[PBE+U] Cr2Ca2BO7 (space group P-42_1m, tetragonal): mean atomic volume = 12.5 Å³ per atom
[PBE] Pb2AlCo2 (space group P-3m1, trigonal): mean atomic volume = 20.0 Å³ per atom
[PBE] Cd4SSe2Te (space group P3m1): mean atomic volume = 30.1 Å³ per atom
[SevenNet-l3i5 (machine-learned potential)] SnSi2Ge3 (space group P3m1), +1% uniaxial strain along [0001]: mean atomic volume = 24.3 Å³ per atom
[PBEsol] Sn2GeSiO6 (space group R3, rhombohedral): mean atomic volume = 14.1 Å³ per atom
[PBE] Si7Ge4Sn3 (space group Cm, monoclinic): mean atomic volume = 24.3 Å³ per atom
[GFN1-xTB (tight binding)] ordered Sn0.2Ge0.4Si0.4 (space group Cm, monoclinic), +1% biaxial strain in the (001) plane: mean atomic volume = 24.9 Å³ per atom
[PET-OMat-S (machine-learned potential)] MoVTi2N2 (space group Imm2, orthorhombic): mean atomic volume = 12.1 Å³ per atom
[LDA] ordered Mg0.2Zn0.8S (space group R3m, rhombohedral), +2% biaxial strain in the (0001) plane: mean atomic volume = 19.8 Å³ per atom
[LDA] CaCo2O4 (space group Fd-3m): mean atomic volume = 10.2 Å³ per atom
[MACE-MPA-0 (machine-learned potential)] HfZrTiN3 (space group P3m1): mean atomic volume = 11.2 Å³ per atom
[rev-vdW-DF2] WSeTe (space group P6_3mc, hexagonal): mean atomic volume = 22.9 Å³ per atom